Simulation summary

[r2SCAN] Al2Ir2Mn2TaHf in P-4m2, tetragonal: occupation n_5d per Hf atom = 3.2, centroid of the occupied Hf 5d PDOS (EF = 0) = -3.30 eV, occupation n_5d per Ta atom = 4.1, centroid of the occupied Ta 5d PDOS (EF = 0) = -3.34 eV, occupation n_3d per Mn atom = 5.7, centroid of the occupied Mn 3d PDOS (EF = 0) = -2.79 eV
[r²SCAN + SOC] Pd3CuO8 in C2/m, monoclinic: Cu orbital magnetic moment (spin quantization axis along [1 0 0.88]) = 0.012 Bohr magnetons, orbital moment μL of Cu for b-axis magnetisation = 0.030 Bohr magnetons